Sc2SnO2 (I4/mmm, no. 139) was studied in r2SCAN+rVV10, where its ΔHf equals -2.73 eV atom⁻¹.

Cs2CaI4 (I4/mmm, no. 139) was studied in DFT (r2SCAN), where its ΔHf equals -1.83 eV atom⁻¹.